Calculated properties

PBE0 predicts that neutral hydrogen at an interstitial site (Hᵢ) in B1 N1 [P6̄m2] (36-atom simulation cell) (remark: doubtful) has a net spin magnetization integrated over the cell of 0.500 μ_B and a maximum local spin moment of 0.050 μ_B.
GGA-PBE predicts that a carbon atom occupying a nitrogen lattice site (CN) (site 4 of 4) in N4 Sn3 [P31c] (substitution level 1/16) has a net spin magnetization integrated over the cell of 1 μ_B and a maximum local spin moment of 0.886 μ_B.
PW91 predicts that a neutral fluorine vacancy (VF) (site 2 of 3) in F8 Fe1 Mg3 [Cmmm] (24-atom simulation cell) has a net spin magnetization integrated over the cell of 7.074 μ_B and a maximum local spin moment of 3.183 μ_B.
GGA-PBEsol predicts that a manganese atom occupying a titanium lattice site (Mn_Ti) (site 2 of 3) in Si4 Ti3 V1 [Pmmm] (doped with 8.33% manganese) (remark: doubtful) has a net spin magnetization integrated over the cell of 1.724 μ_B.
LDA gives a neutral phosphorus vacancy (VP) in Al3 As2 P1 [P3m1] (in-plane biaxial strain of +1.2%, (0001) orientation (pseudocubic {111}), 24-atom simulation cell) (remark: doubtful: the moment doesn't fit the electron count, so bands are partly filled on this k-mesh) a net spin magnetization integrated over the cell of 0.764 μ_B and a maximum local spin moment of 0.045 μ_B.
LDA gives a manganese atom occupying a copper lattice site (MnCu) (site 1 of 2) in kesterite Cu₂ZnSnSe₄ (1-in-8 doping, with +2.4% equibiaxial strain parallel to (001)) (remark: doubtful: the moment doesn't fit the electron count, so bands are partly filled on this k-mesh) a net spin magnetization integrated over the cell of 4.469 μ_B and a maximum local spin moment of 4.311 μ_B.
GGA-PBE predicts that a neutral silicon vacancy (VSi) (site 1 of 5) in Ge1 N8 Si5 [Pm] (28-atom simulation cell) (remark: doubtful: the moment doesn't fit the electron count, so bands are partly filled on this k-mesh) has a net spin magnetization integrated over the cell of 3.852 μ_B and a maximum local spin moment of 0.670 μ_B.
LDA gives a neutral aluminum vacancy (VAl) (site 2 of 2) in Al2 Ga1 In1 O6 [Cm] (30-atom simulation cell) a net spin magnetization integrated over the cell of 2.998 μ_B and a maximum local spin moment of 0.540 μ_B.
PBE+U gives a bismuth atom occupying an iron lattice site (BiFe) in Al2 Fe1 O4 [Fd3̄m] (substitution level 1/4) a net spin magnetization integrated over the cell of 3.168 μ_B and a maximum local spin moment of 3.709 μ_B.
LDA predicts that a neutral H interstitial in AlGaP2 [P-4m2] (32-atom cell) (remark: doubtful) has a net spin magnetization integrated over the cell of 0.378 μ_B and a maximum local spin moment of 0.042 μ_B.
SCAN predicts that a neutral nitrogen vacancy (VN) (next to 3 Al and 1 Ga) in Al2 Ga1 N4 Sc1 [Pm] (32-atom simulation cell) has a net spin magnetization integrated over the cell of 1 μ_B and a maximum local spin moment of 0.104 μ_B.
HSEsol predicts that a nitrogen atom occupying an oxygen lattice site (NO) (next to 2 Mg and 2 Zn) in Mg1 O4 Zn3 [Pmm2] (doped with 25% nitrogen) (remark: doubtful) has a net spin magnetization integrated over the cell of 0.998 μ_B and a maximum local spin moment of 0.568 μ_B.
GGA-PBEsol gives a neutral indium vacancy (VIn) in cubic spinel ZnIn₂O₄ (28-atom simulation cell) a net spin magnetization integrated over the cell of 3 μ_B and a maximum local spin moment of 0.377 μ_B.
TPSS predicts that a neutral tungsten vacancy (VW) in Mo1 S2 Se2 W1 [P6̄m2] (24-atom simulation cell) (remark: doubtful) has a net spin magnetization integrated over the cell of 0.001 μ_B.
GGA-PBEsol gives a neutral Gd-on-Li antisite in LiGdSe2 [R-3m] (28-atom cell) (remark: doubtful) a net spin magnetization integrated over the cell of 55.4 μ_B and a maximum local spin moment of 6.868 μ_B.
optB88-vdW gives a selenium atom occupying a sulfur lattice site (SeS) in Mn1 S1 [Cmc2₁] (substitution level 1/16) a net spin magnetization integrated over the cell of 0.000 μ_B and a maximum local spin moment of 4.089 μ_B.
PBEsol+U predicts that a phosphorus atom occupying an oxygen lattice site (PO) in geikielite (MgTiO₃) [R3̄] (doped with 16.7% phosphorus) has a net spin magnetization integrated over the cell of 1 μ_B and a maximum local spin moment of 0.343 μ_B.
SCAN predicts that In substituting for Ge (site 3 of 5) in Ge5Si [P-3m1] (10% In) (remark: doubtful) has a net spin magnetization integrated over the cell of 0.333 μ_B and a maximum local spin moment of 0.067 μ_B.
r²SCAN predicts that a silver atom occupying a cobalt lattice site (AgCo) in Co1 H2 O2 [C2/m] (substitution level 1/6) (remark: doubtful: the moment doesn't fit the electron count, so bands are partly filled on this k-mesh) has a net spin magnetization integrated over the cell of 3.246 μ_B and a maximum local spin moment of 2.707 μ_B.
r²SCAN gives a neutral magnesium antisite on the vanadium site (Mg_V) in Mg1 O6 V2 [C2/m] (27-atom simulation cell) a net spin magnetization integrated over the cell of 1 μ_B and a maximum local spin moment of 0.416 μ_B.
LDA (VWN) gives Au substituting for Pt in FePtNi6 [Fm-3m] (1 in 4) (remark: doubtful) a net spin magnetization integrated over the cell of 26.15 μ_B.
GGA-PBEsol predicts that a neutral zirconium vacancy (VZr) (site 1 of 2) in Hf1 O8 Zr3 [Amm2] (24-atom simulation cell) has a net spin magnetization integrated over the cell of 4 μ_B and a maximum local spin moment of 0.571 μ_B.
GGA-PBE gives C substituting for N in Sr2NCl [R-3m] (under +1% of biaxial strain in the (0001) plane, 1 in 7) a net spin magnetization integrated over the cell of 0.999 μ_B and a maximum local spin moment of 0.311 μ_B.
r²SCAN predicts that a gallium atom occupying a silicon lattice site (GaSi) (site 5 of 5) in Hf1 N8 Si5 [Pm] (substitution level 1/15) (remark: doubtful: the moment doesn't fit the electron count, so bands are partly filled on this k-mesh) has a net spin magnetization integrated over the cell of 0.758 μ_B and a maximum local spin moment of 0.192 μ_B.
PBE+D3(BJ) gives a copper atom occupying a magnesium lattice site (CuMg) in perovskite KMgF₃ (doped with 25% copper) a net spin magnetization integrated over the cell of 1 μ_B and a maximum local spin moment of 0.764 μ_B.
LAK predicts that a neutral arsenic vacancy (VAs) (site 4 of 5) in Al3 As5 In2 [Cm] (30-atom simulation cell) (remark: doubtful) has a net spin magnetization integrated over the cell of 0.111 μ_B and a maximum local spin moment of 0.021 μ_B.
TPSS gives a silver atom occupying a ruthenium lattice site (AgRu) in Al2 Ru1 [I4/mmm] (1-in-9 doping, with -0.5% equibiaxial strain parallel to (001)) (remark: doubtful: the moment doesn't fit the electron count, so bands are partly filled on this k-mesh) a net spin magnetization integrated over the cell of 0.502 μ_B and a maximum local spin moment of 0.072 μ_B.
r²SCAN gives N substituting for O (4-fold site) in Na4SeSO8 [F222] (1 in 16) a net spin magnetization integrated over the cell of 1 μ_B and a maximum local spin moment of 0.557 μ_B.
r²SCAN gives a neutral carbon vacancy (VC) (next to 4 Ge) in C2 Ge1 Si1 [P3m1] (biaxial ε∥ = -1% on (0001), 32 atoms/cell) (remark: doubtful) a net spin magnetization integrated over the cell of 0.438 μ_B and a maximum local spin moment of 0.138 μ_B.
LDA gives a neutral aluminum vacancy (VAl) (site 1 of 3) in Al5 In1 N6 [R3] (24-atom simulation cell) a net spin magnetization integrated over the cell of 3 μ_B and a maximum local spin moment of 0.765 μ_B.
GGA-PBE predicts that a neutral Sc vacancy (site 3 of 3) in Sc2AlN3 [P2/m] (24-atom cell) (remark: doubtful: the moment doesn't fit the electron count, so bands are partly filled on this k-mesh) has a net spin magnetization integrated over the cell of 1.318 μ_B and a maximum local spin moment of 0.313 μ_B.
GGA-PBE gives a titanium atom occupying an indium lattice site (TiIn) in Ga1 In1 Sb2 [P3m1] (substitution level 1/9) (remark: doubtful: the moment doesn't fit the electron count, so bands are partly filled on this k-mesh) a net spin magnetization integrated over the cell of 0.742 μ_B and a maximum local spin moment of 0.553 μ_B.